According to r²SCAN+rVV10, Zr2WAlN4 in Cm (remark: doubtful: the average over energy may be far from the value at the Fermi level itself, and can even change the other way) has a D(E) averaged from about 0.2 eV below to about 0.2 eV above EF of 0.257 states/eV per atom.

According to AM05, δ′-Ti2N in I41/amd (+0.75% biaxial strain in the (001) plane) has a D(E) averaged from about 0.2 eV below to about 0.2 eV above EF of 0.437 states/eV per atom, an energy relative to the unstrained structure of 2.407 meV per atom and a mean in-plane normal stress in the tension-positive convention of 3.482 GPa.

At the RPBE level, Hg5S3Te2 in I4/mmm shows a D(E) averaged from about 0.2 eV below to about 0.2 eV above EF of 0.386 states/eV per atom.

According to LDA, AlSi3 in P-6m2 has a D(E) averaged from about 0.2 eV below to about 0.2 eV above EF of 0.384 states/eV per atom.

At the optB88-vdW level, Si2GeSn in P-6m2 (+1.2% biaxial strain in the (0001) plane) shows a D(E) averaged from about 0.2 eV below to about 0.2 eV above EF of 0.119 states/eV per atom.

At the LDA+U level, BiTiO3 in R3m shows a D(E) averaged from about 0.2 eV below to about 0.2 eV above EF of 0.631 states/eV per atom.

According to PBE, Li2AgPd in Fm-3m has a D(E) averaged from about 0.2 eV below to about 0.2 eV above EF of 0.220 states/eV per atom.

According to LDA, RbGaCuAs2 in P-4m2 (at 8 GPa) (remark: doubtful) has a D(E) averaged from about 0.2 eV below to about 0.2 eV above EF of 0.194 states/eV per atom.

According to PBE, InBTeF4 in F-43m has a D(E) averaged from about 0.2 eV below to about 0.2 eV above EF of 0.101 states/eV per atom.

At the LDA level, Pd2NiCd in Pmm2 shows a D(E) averaged from about 0.2 eV below to about 0.2 eV above EF of 0.963 states/eV per atom, a Fermi velocity averaged over the Fermi surface of 2.721 10⁵ m/s, a DOS spin polarization near EF of -30.90 % and a largest single-site spin moment (m_max) of 0.265 μB.

According to PBE, HfZrTa2Si4 in Pmm2 has a D(E) averaged from about 0.2 eV below to about 0.2 eV above EF of 0.401 states/eV per atom.

According to r²SCAN, W2MoCrN4 in P-3m1 (-3% uniaxial strain along [0001], other dimensions held) (remark: doubtful: the average over energy may be far from the value at the Fermi level itself, and can even change the other way) has a D(E) averaged from about 0.2 eV below to about 0.2 eV above EF of 0.418 states/eV per atom.